Calculations on stannite Cu$_2$HgSiTe$_4$ (space group I$\bar{4}$2m, tetragonal) (-1.2% (001) biaxial strain) with DFT (PBEsol) yield a cell volume per atom of 27.1 Å³ per atom.